First-principles data

Ti$_7$Nb$_3$Ga$_3$Sb$_3$ (P$\bar{6}$2m) / HSE06 / electronic DOS in a window of about ±0.4 eV centered on the Fermi energy 0.585 states/eV per atom
Sc$_3$Rh$_2$Ag (P4/mmm) / vdW-DF3-opt2 / electronic DOS in a window of about ±0.4 eV centered on the Fermi energy 0.650 states/eV per atom
ordered W$_{1.5}$Mo$_{0.5}$SiC$_3$ (P3m1), neutral $\mathrm{V_{C}}$ defect (site 6 of 6), 48-atom cell / r2SCAN / electronic DOS in a window of about ±0.4 eV centered on the Fermi energy 0.424 states/eV per atom
Fe$_3$PtN (Pm$\bar{3}$m), $\mathrm{C_{N}}$ defect, 12.5% C / OFR2 / electronic DOS in a window of about ±0.4 eV centered on the Fermi energy 0.816 states/eV per atom / spin polarization near the Fermi level -60.89 % / net spin magnetic moment per cell 65.27 μB / largest atomic spin magnetic moment 2.602 μB
Ti$_6$RhCu (Fmmm), $\mathrm{Ag_{Cu}}$ defect, 1 in 4 / r2SCAN+rVV10 / electronic DOS in a window of about ±0.4 eV centered on the Fermi energy 0.995 states/eV per atom
TiSi (Cmcm), neutral $\mathrm{O_{i}}$ defect, 24-atom cell / HISS / electronic DOS in a window of about ±0.4 eV centered on the Fermi energy 0.334 states/eV per atom
ordered Zr$_{0.5}$Ti$_{0.5}$Sb (P2$_1$), neutral $\mathrm{Ti_{i}}$ defect, 32-atom cell / HSE06 / electronic DOS in a window of about ±0.4 eV centered on the Fermi energy 0.445 states/eV per atom
HfZrCS (P$\bar{3}$m1), $\mathrm{Te_{S}}$ defect, 1 in 8 / PBEsol / electronic DOS in a window of about ±0.4 eV centered on the Fermi energy 0.212 states/eV per atom
CrZn6 (I4/mmm), Li substituting for Zn (site 1 of 2), 1 in 24 / r2SCAN / electronic DOS in a window of about ±0.4 eV centered on the Fermi energy 0.343 states/eV per atom / spin polarization near the Fermi level 0.18 % / net spin magnetic moment per cell 0.442 μB / largest atomic spin magnetic moment 3.155 μB
Hf$_7$C$_3$ (R$\bar{3}$m), $\mathrm{Y_{Hf}}$ defect (site 4 of 4), 1 in 28 / MS0 / electronic DOS in a window of about ±0.4 eV centered on the Fermi energy 0.558 states/eV per atom
PbRu$_2$TiO$_6$ (R3), $\mathrm{Ga_{Pb}}$ defect, 1 in 4 / r2SCAN / electronic DOS in a window of about ±0.4 eV centered on the Fermi energy 0.363 states/eV per atom / spin polarization near the Fermi level -59.15 % / net spin magnetic moment per cell 7 μB / largest atomic spin magnetic moment 0.677 μB
Hf4CN3 (P4/mmm) / r2SCAN+rVV10 / electronic DOS in a window of about ±0.4 eV centered on the Fermi energy 0.256 states/eV per atom